Calculated properties

formula	case	method	remark	shortest Rh-Rh bond distance [Å]	upper end of the Rh–Rh bond-length range [Å]	rhodium–chlorine bond distance to the adsorbate [Å]
clean (111) surface of rhodium	surface Rh atom (bonded to 9 Rh, and to Cl of the adsorbate; 0.1 Å above the adsorbate-free surface's top heavy atom; one of 2 alike) beside intact adsorbed SiMeCl3, surface concentration Γ = 1.01 nm⁻²	r2SCAN+rVV10	at best metastable, as a reacted form is lower	2.68	2.71	2.62